First-principles data

CaMgSn2O6 (#146); rigid-ion Morse (force field); transverse elastic wave velocity in the polycrystal: 3.512 km s⁻¹; elastic Debye temperature θ_D: 504.4 K
(010) HgZnS2 surface (#26), 6.9 Å thick film; DFT (PBEsol); surface energy: 0.2 J m-2